First-principles data

| crystal | space group | functional | result |
|---|---|---|---|
| Cu4ScY | F-43m | DFT (r2SCAN) | interband ε2 (0.5 eV) 63; interband ε2 (0.75 eV) 35; interband ε2 (1 eV) 30; interband ε2 (1.25 eV) 22; interband ε2 (1.5 eV) 17; interband ε2 (2 eV) 13 |
| Pb3NiLu5 | P63/mcm | DFT (r2SCAN) | interband ε2 (3 eV) 14; interband ε2 (5 eV) 8.3 |
| Ru4NbTi3 | Pmmm | DFT (r2SCAN) | interband ε2 (3 eV) 30; interband ε2 (5 eV) 15 |
| Co3Ta4 | P6/mmm | DFT (r2SCAN) | interband ε2 (3 eV) 23; interband ε2 (5 eV) 8.6 |
| InAsTe3 | P21/m | r²SCAN+rVV10 | interband ε2 (0.5 eV) 2.0; interband ε2 (0.75 eV) 4.6; interband ε2 (1 eV) 8.7; interband ε2 (1.25 eV) 13; interband ε2 (1.5 eV) 20; interband ε2 (2 eV) 27 |
| Ti2ZrSi | Cmcm | DFT (r2SCAN) | interband ε2 (3 eV) 14; interband ε2 (5 eV) 8.7 |
| GaZn8 | I4/mmm | DFT (r2SCAN) | interband ε2 (3 eV) 13; interband ε2 (5 eV) 1.6 |
| Zn4MnSc | F-43m | DFT (r2SCAN) | interband ε2 (0.5 eV) 90; interband ε2 (0.75 eV) 58; interband ε2 (1 eV) 49; interband ε2 (1.25 eV) 38; interband ε2 (1.5 eV) 29; interband ε2 (2 eV) 18 |
| Y4NiAl12 | Im-3m | DFT (r2SCAN) | interband ε2 (0.5 eV) 73; interband ε2 (0.75 eV) 66; interband ε2 (1 eV) 39; interband ε2 (1.25 eV) 29; interband ε2 (1.5 eV) 27; interband ε2 (2 eV) 25 |
| Sn5Ag6Ca3 | Immm | DFT (r2SCAN) | interband ε2 (3 eV) 14; interband ε2 (5 eV) 5.8 |
| GaAu2BaGe | I-4m2 | DFT (r2SCAN) | interband ε2 (3 eV) 6.3; interband ε2 (5 eV) 5.7 |
| PtSc2Y | Cmcm | DFT (r2SCAN) | interband ε2 (0.5 eV) 40; interband ε2 (0.75 eV) 27; interband ε2 (1 eV) 34; interband ε2 (1.25 eV) 29; interband ε2 (1.5 eV) 21; interband ε2 (2 eV) 15 |